DFT results

According to DFT-r2SCAN, the (310) surface of Nb2B (I4/mcm) has an E$_{surf}$ of 3.03 J/m2. According to r2SCAN+rVV10, the In$_{4}$AlAs$_{5}$ (11$\bar{2}$6) surface (R3m) has an E$_{surf}$ of 0.92 J/m2.